* Al3Sc (scandium trialuminide) [Pm-3m, #221], substrate-free layer, 1.3 nm thick, parallel to the (110) plane, 9 atomic layers, both faces Al-terminated, with 4.2 H atoms/nm² adsorbed in an ordered layer on the top face, 300 K, current along [001]: PBEsol on rescaled r2SCAN geometries (remark: not checked against measurements) ballistic Landauer conductance per unit width at μ − E_F = -0.2 eV 9.11 G₀/nm, ballistic Landauer conductance per unit width at μ − E_F = -0.1 eV 10.2 G₀/nm, ballistic Landauer conductance per unit width at μ − E_F = +0.1 eV 9.03 G₀/nm, ballistic Landauer conductance per unit width at μ − E_F = +0.2 eV 9.04 G₀/nm
* IrSi (iridium monosilicide) [Pnma, #62], substrate-free layer, 3.14 nm thick, parallel to the (001) plane, 40 atomic layers, both faces Si-terminated and cut 0.89 Å above the next Ir layer, 300 K, current along [100]: PBEsol + non-self-consistent spin-orbit coupling on rescaled r2SCAN geometries (remark: not checked against measurements) width-normalized ballistic conductance 6.22 G₀/nm, ballistic conductance per unit cross-sectional area 0.154 ×10¹⁵ S/m², (G_bal/A)/(G_bal/A)_bulk 0.798, σ/σ_bulk (same constant τ) 0.503
* MoP [P-6m2], free-standing 1.13 nm thick (11-20) film, 7 atomic layers, with 5.6 Cl atoms/nm² adsorbed in an ordered layer on the top face, 300 K, current along [0001]: PBEsol + non-self-consistent spin-orbit coupling on rescaled r2SCAN geometries (remark: not checked against measurements; functionals differ widely on its moments; the adsorbed atoms are so close that they probably repel and overlap; run without spin, though it may be magnetic) width-normalized ballistic conductance 7.81 G₀/nm, ballistic conductance per unit cross-sectional area 0.538 ×10¹⁵ S/m², (G_bal/A)/(G_bal/A)_bulk 0.710, σ/σ_bulk (same constant τ) 0.326, ballistic conductance ratio G/G_clean (same crystallographic direction) 1.24
* TaSi2 (tantalum disilicide) [P6222, #180], substrate-free layer, 1.09 nm thick, parallel to the (0001) plane, 5 atomic layers, 300 K, current along [11-20]: DFT-r2SCAN (remark: not checked against measurements) width-normalized ballistic conductance 9.20 G₀/nm, ballistic conductance per unit cross-sectional area 0.653 ×10¹⁵ S/m², (G_bal/A)/(G_bal/A)_bulk 1.75, σ/σ_bulk (same constant τ) 1.41
* TiSi2 (titanium disilicide) [Fddd, #70], substrate-free layer, 0.87 nm thick, parallel to the (111) plane, with a the shortest axis and c the longest, 14 atomic layers, both faces Si-terminated and cut 0.28 Å above the next Si layer, with 4.4 H atoms/nm² adsorbed in an ordered layer on the top face, 300 K, current along [1-10]: PBEsol on rescaled r2SCAN geometries (remark: not checked against measurements) width-normalized ballistic conductance 3.74 G₀/nm, ballistic conductance per unit cross-sectional area 0.335 ×10¹⁵ S/m², (G_bal/A)/(G_bal/A)_bulk 0.537, σ/σ_bulk (same constant τ) 0.266
* ScAl [Pm-3m], free-standing 1.91 nm thick (110) film, 8 atomic layers, 300 K, current along [001]: RPBE on rescaled r2SCAN geometries (remark: not checked against measurements) ballistic Landauer conductance per unit width at μ − E_F = -0.2 eV 8.65 G₀/nm, ballistic Landauer conductance per unit width at μ − E_F = -0.1 eV 9.18 G₀/nm, ballistic Landauer conductance per unit width at μ − E_F = +0.1 eV 9.82 G₀/nm, ballistic Landauer conductance per unit width at μ − E_F = +0.2 eV 10.3 G₀/nm
* TaC (tantalum carbide) [Fm-3m, #225], substrate-free layer, 0.64 nm thick, parallel to the (111) plane, 5 atomic layers, both faces Ta-terminated, 300 K, current along [10-1]: PBEsol on rescaled r2SCAN geometries (remark: not checked against measurements) width-normalized ballistic conductance 7.85 G₀/nm, ballistic conductance per unit cross-sectional area 0.949 ×10¹⁵ S/m², (G_bal/A)/(G_bal/A)_bulk 0.876, σ/σ_bulk (same constant τ) 0.392
* Al2Sc [Fd-3m, #227], substrate-free layer, 2.4 nm thick, parallel to the (111) plane, 21 atomic layers, both faces Al-terminated and cut 1.64 Å above the next Sc layer, 300 K, current along [10-1]: DFT-r2SCAN (remark: not checked against measurements) ballistic Landauer conductance per unit width at μ − E_F = -0.2 eV 15.1 G₀/nm, ballistic Landauer conductance per unit width at μ − E_F = -0.1 eV 14.9 G₀/nm, ballistic Landauer conductance per unit width at μ − E_F = +0.1 eV 10.9 G₀/nm, ballistic Landauer conductance per unit width at μ − E_F = +0.2 eV 10.6 G₀/nm
* ZrN (zirconium nitride) [Fm-3m, #225], substrate-free layer, 2.98 nm thick, parallel to the (100) plane, 13 atomic layers, 300 K, current along [011]: PBEsol on rescaled r2SCAN geometries (remark: not checked against measurements) width-normalized ballistic conductance 39.9 G₀/nm, ballistic conductance per unit cross-sectional area 1.05 ×10¹⁵ S/m², (G_bal/A)/(G_bal/A)_bulk 0.913, σ/σ_bulk (same constant τ) 0.841
* AuAl2 [Fm-3m], free-standing 2.34 nm thick (110) film, 11 atomic layers, 300 K, current along [1-10]: PBEsol on rescaled r2SCAN geometries (remark: not checked against measurements) width-normalized ballistic conductance 19.0 G₀/nm, ballistic conductance per unit cross-sectional area 0.630 ×10¹⁵ S/m², (G_bal/A)/(G_bal/A)_bulk 0.878, σ/σ_bulk (same constant τ) 0.767
* CuAl2 (copper dialuminide) [I4/mcm, #140], substrate-free layer, 1.12 nm thick, parallel to the (101) plane, 18 atomic layers, both faces Al-terminated and cut 0.34 Å above the next Cu layer, with 4.3 O atoms/nm² adsorbed in an ordered layer on the top face, 300 K, current along [1-1-1]: PBEsol on rescaled r2SCAN geometries (remark: not checked against measurements) width-normalized ballistic conductance 6.73 G₀/nm, ballistic conductance per unit cross-sectional area 0.463 ×10¹⁵ S/m², (G_bal/A)/(G_bal/A)_bulk 0.471, σ/σ_bulk (same constant τ) 0.251
* NbSi2 [P6222], free-standing 0.79 nm thick (10-10) film, 11 atomic layers, both faces Si-terminated and cut 0.66 Å above the next Si layer, 300 K, current along [0001]: RPBE on rescaled r2SCAN geometries (remark: not checked against measurements) ballistic Landauer conductance per unit width at μ − E_F = -0.2 eV 4.68 G₀/nm, ballistic Landauer conductance per unit width at μ − E_F = -0.1 eV 3.58 G₀/nm, ballistic Landauer conductance per unit width at μ − E_F = +0.1 eV 3.52 G₀/nm, ballistic Landauer conductance per unit width at μ − E_F = +0.2 eV 3.24 G₀/nm
* Cu2Al3 [P-3m1, #164], substrate-free layer, 1.23 nm thick, parallel to the (11-20) plane, 6 atomic layers, 300 K, current along [1-100]: DFT-r2SCAN (remark: not checked against measurements) ballistic Landauer conductance per unit width at μ − E_F = -0.2 eV 9.01 G₀/nm, ballistic Landauer conductance per unit width at μ − E_F = -0.1 eV 7.92 G₀/nm, ballistic Landauer conductance per unit width at μ − E_F = +0.1 eV 8.07 G₀/nm, ballistic Landauer conductance per unit width at μ − E_F = +0.2 eV 9.09 G₀/nm
* Ni (nickel) [Fm-3m, #225], substrate-free layer, 0.8 nm thick, parallel to the (111) plane, 4 atomic layers, 300 K, current along [1-21]: DFT-PBEsol (remark: not checked against measurements) width-normalized ballistic conductance 15.5 G₀/nm, ballistic conductance per unit cross-sectional area 1.50 ×10¹⁵ S/m², (G_bal/A)/(G_bal/A)_bulk 0.790, σ/σ_bulk (same constant τ) 0.855, percentage of ballistic conductance carried by majority-spin electrons 34 %
* TaN [Fm-3m], free-standing 0.22 nm thick (100) film, 1 atomic layer, 300 K, current along [001]: PBEsol on rescaled r2SCAN geometries (remark: not checked against measurements) ballistic Landauer conductance per unit width at μ − E_F = -0.2 eV 5.23 G₀/nm, ballistic Landauer conductance per unit width at μ − E_F = -0.1 eV 5.47 G₀/nm, ballistic Landauer conductance per unit width at μ − E_F = +0.1 eV 5.90 G₀/nm, ballistic Landauer conductance per unit width at μ − E_F = +0.2 eV 6.06 G₀/nm
* RuSi (ruthenium monosilicide) [Pm-3m, #221], substrate-free layer, 1.44 nm thick, parallel to the (110) plane, 7 atomic layers, 300 K, current along [001]: PBEsol + non-self-consistent spin-orbit coupling on rescaled r2SCAN geometries (remark: not checked against measurements) width-normalized ballistic conductance 12.5 G₀/nm, ballistic conductance per unit cross-sectional area 0.670 ×10¹⁵ S/m², (G_bal/A)/(G_bal/A)_bulk 1.53, σ/σ_bulk (same constant τ) 1.07
* Mo2N (dimolybdenum nitride) [I41/amd, #141], substrate-free layer, 1.19 nm thick, parallel to the (001) plane, 18 atomic layers, 300 K, current along the less conductive in-plane <100> axis: DFT-r2SCAN (remark: not checked against measurements) ballistic Landauer conductance per unit width at μ − E_F = -0.2 eV 9.01 G₀/nm, ballistic Landauer conductance per unit width at μ − E_F = -0.1 eV 7.78 G₀/nm, ballistic Landauer conductance per unit width at μ − E_F = +0.1 eV 5.90 G₀/nm, ballistic Landauer conductance per unit width at μ − E_F = +0.2 eV 6.64 G₀/nm
* Co (cobalt) [P63/mmc, #194], substrate-free layer, 1.19 nm thick, parallel to the (0001) plane, 6 atomic layers, with 9.6 N atoms/nm² adsorbed in an ordered layer on the top face, 300 K, current along [1-100]: DFT-PBEsol (remark: not checked against measurements) ballistic Landauer conductance per unit width at μ − E_F = -0.2 eV 15.4 G₀/nm, ballistic Landauer conductance per unit width at μ − E_F = -0.1 eV 15.8 G₀/nm, ballistic Landauer conductance per unit width at μ − E_F = +0.1 eV 16.1 G₀/nm, ballistic Landauer conductance per unit width at μ − E_F = +0.2 eV 16.2 G₀/nm
* TiSi (titanium monosilicide) [Pnma, #62], substrate-free layer, 2.93 nm thick, parallel to the (100) plane, 36 atomic layers, both faces Ti-terminated and cut 0.86 Å above the next Si layer, 300 K, current along [001]: PBEsol on rescaled r2SCAN geometries (remark: not checked against measurements) width-normalized ballistic conductance 7.26 G₀/nm, ballistic conductance per unit cross-sectional area 0.193 ×10¹⁵ S/m², (G_bal/A)/(G_bal/A)_bulk 0.786, σ/σ_bulk (same constant τ) 0.499
* Cu (copper) [Fm-3m, #225], substrate-free layer, 3.1 nm thick, parallel to the (111) plane, 15 atomic layers, with 9 O atoms/nm² adsorbed in an ordered layer on the top face, 300 K, current along [1-21]: DFT-r2SCAN (remark: not checked against measurements; magnetic here, unlike the bulk, perhaps spuriously; functionals differ widely on its moments) ballistic Landauer conductance per unit width at μ − E_F = -0.2 eV 36.1 G₀/nm, ballistic Landauer conductance per unit width at μ − E_F = -0.1 eV 36.4 G₀/nm, ballistic Landauer conductance per unit width at μ − E_F = +0.1 eV 36.1 G₀/nm, ballistic Landauer conductance per unit width at μ − E_F = +0.2 eV 34.5 G₀/nm
* WC (tungsten carbide) [P-6m2, #187], substrate-free layer, 1.28 nm thick, parallel to the (0001) plane, 9 atomic layers, both faces W-terminated, with 6.8 N atoms/nm² adsorbed in an ordered layer on the top face, 300 K, current along [1-100]: PBEsol + non-self-consistent spin-orbit coupling on rescaled r2SCAN geometries (remark: not checked against measurements) ballistic Landauer conductance per unit width at μ − E_F = -0.2 eV 7.62 G₀/nm, ballistic Landauer conductance per unit width at μ − E_F = -0.1 eV 7.83 G₀/nm, ballistic Landauer conductance per unit width at μ − E_F = +0.1 eV 6.84 G₀/nm, ballistic Landauer conductance per unit width at μ − E_F = +0.2 eV 5.85 G₀/nm
* Al3Hf [I4/mmm, #139], substrate-free layer, 0.45 nm thick, parallel to the (101) plane, D022 structure, 5 atomic layers, both faces Al-terminated and cut 0.90 Å above the next Al layer, 300 K, current along [010]: DFT-r2SCAN (remark: not checked against measurements) ballistic Landauer conductance per unit width at μ − E_F = -0.2 eV 2.81 G₀/nm, ballistic Landauer conductance per unit width at μ − E_F = -0.1 eV 3.37 G₀/nm, ballistic Landauer conductance per unit width at μ − E_F = +0.1 eV 5.31 G₀/nm, ballistic Landauer conductance per unit width at μ − E_F = +0.2 eV 5.25 G₀/nm
* Ti (titanium) [P63/mmc, #194], substrate-free layer, 0.7 nm thick, parallel to the (0001) plane, 3 atomic layers, 300 K, current along [11-20]: RPBE on rescaled r2SCAN geometries (remark: not checked against measurements; functionals differ widely on its moments) ballistic Landauer conductance per unit width at μ − E_F = -0.2 eV 6.40 G₀/nm, ballistic Landauer conductance per unit width at μ − E_F = -0.1 eV 7.75 G₀/nm, ballistic Landauer conductance per unit width at μ − E_F = +0.1 eV 10.6 G₀/nm, ballistic Landauer conductance per unit width at μ − E_F = +0.2 eV 11.2 G₀/nm
* Pd2Al3 [P-3m1, #164], substrate-free layer, 3 nm thick, parallel to the (10-10) plane, 25 atomic layers, both faces Al-terminated, 300 K, current along [0001]: RPBE on rescaled r2SCAN geometries (remark: not checked against measurements) width-normalized ballistic conductance 13.3 G₀/nm, ballistic conductance per unit cross-sectional area 0.338 ×10¹⁵ S/m², (G_bal/A)/(G_bal/A)_bulk 0.742, σ/σ_bulk (same constant τ) 0.689